LiMnTe2 (space group #164) by r²SCAN => heat of formation -0.71 eV/atom
YTa3N6 (space group #14) by r²SCAN => heat of formation -1.43 eV/atom
CuWO3 (space group #13) by r²SCAN => heat of formation -1.79 eV/atom
BeGaSiP3 (space group #1) by r2SCAN+rVV10 => heat of formation -0.46 eV/atom
LaSc3Si3 (space group P-1) by r²SCAN => heat of formation -0.80 eV/atom
ScSiO3 (space group #15) by r²SCAN => heat of formation -3.15 eV/atom
Ti2SeS2 (space group C2/m) by r2SCAN+rVV10 => heat of formation -1.57 eV/atom
W2Si5 (space group I4/mmm), no spin by r²SCAN => heat of formation -0.09 eV/atom